Crystal, Space group, Functional, Remark, Hole mass (harmonic mean over directions) [m_e]
BiSbSe2Te, C2/m, PBE+D3(BJ), doubtful: the gap is so narrow that the bands may be inverted, 0.112
Sn2S3Se, Cm, PBE+D3, doubtful, 0.861